Task: estimate the PBEsol result for B at the Σ17 [001] (530) STGB in Mo (bcc) (solute coverage 1.15 atoms/nm²) (remark: the same calculation in r2SCAN missed its lab check).
Answer: segregation energy from its most stable site in bulk Mo (negative if bound) (most stable site) -3.19 eV